DFT results

When the reaction H2O* → OH* + H* on Ir(211) precovered with 14.6 F per nm² (1.09 nm² cell) is calculated with harmonic transition-state theory on optB88-vdW//rev-vdW-DF2 (remark: the same calculation in rev-vdW-DF2 missed its lab check on clean surfaces' barriers; the layer has a lower arrangement that the search missed; the barrier may be too high, as the path starts above the reactants' lowest state; the layer rearranges into a higher form than its reference, and a lower one may exist), the log10(k_1/s⁻¹), forward step, T = 200 °C is -13.4, the log10(k_1/s⁻¹), forward step, T = 300 °C is -8.7, the log10(k_1/s⁻¹), forward step, T = 400 °C is -5.4 and the log10 of the reactive sticking coefficient at 300 °C, neglecting site blocking by the layer is -10.0.
When the reaction NiCp(NO)* → Ni(Cp)* + NO* on Ni/Si-terminated NiSi(111) precovered with 7.8 Ni per nm² (1.16 nm² of surface per periodic cell) is calculated with harmonic transition-state theory on r2SCAN+rVV10//rev-vdW-DF2 (remark: the same calculation in rev-vdW-DF2 missed its lab check on clean surfaces' barriers; may be too fast, as any rise to the separated fragments isn't counted), the log10(k_1/s⁻¹), forward step, T = 200 °C is 7.0, the log10(k_1/s⁻¹), forward step, T = 300 °C is 7.9, the log10(k_1/s⁻¹), forward step, T = 400 °C is 8.6 and the log₁₀ of the surface reaction probability per collision from the gas phase at 300 °C is 0.0.
When the reaction Ti(HN(CH3)2)(N(CH3)2)Cp(NH)* → Ti(N(CH3)2)Cp(NH)* + HN(CH3)2* on N/Ti-terminated TiN(100) is calculated with harmonic transition-state theory on RPBE//rev-vdW-DF2, the log10(k_1/s⁻¹), forward step, T = 200 °C is 13.0, the log10(k_1/s⁻¹), forward step, T = 300 °C is 13.1, the log10(k_1/s⁻¹), forward step, T = 400 °C is 13.1 and the base-10 logarithm of the per-site reverse rate constant in s⁻¹ at 300 °C and unit coverages is 0.4.
When the reaction Al(dmap)Cl* → AlCl* + dmap* on Al/Cu-terminated θ-CuAl2(101) (dmap: 1-dimethylamino-2-propoxide) is calculated with harmonic transition-state theory on r2SCAN+rVV10//rev-vdW-DF2 (remark: the same calculation in rev-vdW-DF2 missed its lab check on barriers), the log10(k_1/s⁻¹), forward step, T = 200 °C is -2.4, the log10(k_1/s⁻¹), forward step, T = 300 °C is 0.4, the log10(k_1/s⁻¹), forward step, T = 400 °C is 2.3 and the base-10 logarithm of the per-site reverse rate constant in s⁻¹ at 300 °C and unit coverages is 6.8.
When the reaction CH4* → CH3* + H* on Si-terminated tetragonal WSi2(112) precovered with 4.8 CH3 per nm² (1.24 nm² of surface per periodic cell) is calculated with harmonic transition-state theory on RPBE//rev-vdW-DF2, the log10(k_1/s⁻¹), forward step, T = 200 °C is -16.3, the log10(k_1/s⁻¹), forward step, T = 300 °C is -11.7, the log10(k_1/s⁻¹), forward step, T = 400 °C is -8.4, the base-10 logarithm of the per-site reverse rate constant in s⁻¹ at 300 °C and unit coverages is 0.7 and the log10 of the reactive sticking coefficient at 300 °C, neglecting site blocking by the layer is -25.8.
We ran harmonic transition-state theory on optB88-vdW//rev-vdW-DF2 on H₂O* → OH* + H* on Ru(0001) already carrying 5.9 × 10¹⁴ C₂H₅/cm² (1.02 nm² of surface per periodic cell) (remark: the same calculation in rev-vdW-DF2 missed its lab check on clean surfaces' barriers) and found that its log10(k_1/s⁻¹), forward step, T = 200 °C is 5.1, its log10(k_1/s⁻¹), forward step, T = 300 °C is 6.1, its log10(k_1/s⁻¹), forward step, T = 400 °C is 6.8, its base-10 logarithm of the per-site reverse rate constant in s⁻¹ at 300 °C and unit coverages is 4.4 and its log10 of the reactive sticking coefficient at 300 °C, neglecting site blocking by the layer is -6.0.
We ran harmonic transition-state theory on RPBE//rev-vdW-DF2 on the dissociation of adsorbed BH₃ to adsorbed BH₂ and H on Mo(110) with 2.3 preadsorbed acetylacetonate ligands per nm² (1.75 nm² cell, acac: acetylacetonate) (remark: the layer has a lower arrangement that the search missed; the barrier may be too high, as the path starts above the reactants' lowest state) and found that its log10(k_1/s⁻¹), forward step, T = 200 °C is 9.4, its log10(k_1/s⁻¹), forward step, T = 300 °C is 10.1 and its log10(k_1/s⁻¹), forward step, T = 400 °C is 10.7.
When the dissociation step *Hf(HI)NI → *HfNI + *HI on the (100) facet of HfN terminated by both Hf and N is calculated with harmonic transition-state theory on optB88-vdW//rev-vdW-DF2 (remark: the same calculation in rev-vdW-DF2 missed its lab check on barriers; a lower path, on which other bonds change too, may exist; freeing the products takes more than this barrier; the saddle is mainly another motion than the bond's breaking; a reactant or product has no intact minimum), the log10(k_1/s⁻¹), forward step, T = 200 °C is 8.9, the log10(k_1/s⁻¹), forward step, T = 300 °C is 9.6 and the log10(k_1/s⁻¹), forward step, T = 400 °C is 10.0.
We ran harmonic transition-state theory on r2SCAN+rVV10//rev-vdW-DF2 on the dissociation of adsorbed CHCHCHC into adsorbed CCHCHC and H on Mo/Si-terminated tetragonal MoSi₂(110) (remark: the same calculation in rev-vdW-DF2 missed its lab check on barriers) and found that its log10(k_1/s⁻¹), forward step, T = 200 °C is 5.9, its log10(k_1/s⁻¹), forward step, T = 300 °C is 7.2, its log10(k_1/s⁻¹), forward step, T = 400 °C is 8.1 and its base-10 logarithm of the per-site reverse rate constant in s⁻¹ at 300 °C and unit coverages is 5.6.
When AlBrI₃* → AlBrI₂* + I* over the clean Al-terminated D023-ZrAl₃(110) surface is calculated with harmonic transition-state theory on rev-vdW-DF2 (remark: this method missed its lab check on barriers; no saddle, as the path falls straight to the products), the log10(k_1/s⁻¹), forward step, T = 200 °C is 12.6, the log10(k_1/s⁻¹), forward step, T = 300 °C is 12.7, the log10(k_1/s⁻¹), forward step, T = 400 °C is 12.7 and the base-10 logarithm of the per-site reverse rate constant in s⁻¹ at 300 °C and unit coverages is 0.6.
We ran harmonic transition-state theory on optB88-vdW//rev-vdW-DF2 on cyclo[CCCH₂CHCCHCHCH](ads) + O(ads) → cyclo[CCCHCHCCHCHCH](ads) + OH(ads) on Rh(100) (remark: the same calculation in rev-vdW-DF2 missed its lab check on barriers) and found that its common logarithm of the rate constant of the forward reaction in s⁻¹ per site, at 200 °C and unit coverages is 1.5, its common logarithm of the rate constant of the forward reaction in s⁻¹ per site, at 300 °C and unit coverages is 3.5, its common logarithm of the rate constant of the forward reaction in s⁻¹ per site, at 400 °C and unit coverages is 4.8 and its base-10 logarithm of the per-site reverse rate constant in s⁻¹ at 300 °C and unit coverages is 4.3.
When the acac-release step BHOC(CH₃)(CHC(CH₃)(O))* ⟶ acac* + BH* at the Pt(111) surface (acac: acetylacetonate) is calculated with harmonic transition-state theory on RPBE//rev-vdW-DF2, the log10(k_1/s⁻¹), forward step, T = 200 °C is 2.4, the log10(k_1/s⁻¹), forward step, T = 300 °C is 4.3, the log10(k_1/s⁻¹), forward step, T = 400 °C is 5.6 and the base-10 logarithm of the per-site reverse rate constant in s⁻¹ at 300 °C and unit coverages is 7.1.